{"formula": "a-SiO2 surface at a coverage of 4.1 F nm⁻²", "case": "etch step (*O)3SiF + ClF3(g) → (*O)2SiF2 + *OClF2 (ClF3 breaking the Si-O back bond), at the Si that starts bonded to F at 1.56, O at 1.61, O at 1.62 and O at 1.64 Å, whose 1.64 Å bond breaks, 1.45 nm² cell", "xc": "r²SCAN+rVV10", "remark": "one patch of a glass that a learned potential made; one site of one small amorphous model; the surface is metastable, as it has a lower form", "final-state length of the newly formed Si–F bond [Å]": 1.57, "final-state length of the newly formed O–Cl bond [Å]": 1.74}